Simulation summary

We ran r2SCAN+rVV10 on acetic acid adsorbed on bare β-Si3N4(0001) (adsorbed without dissociation, 0.67/nm²) (remark: the surface is metastable, as it has a lower form; at best metastable, as a reacted form is lower in r2SCAN+rVV10) and found that its total Bader charge summed over the adsorbate atoms, net of nuclear charge is -0.42 e and its VL shift upon adsorption is -0.09 eV.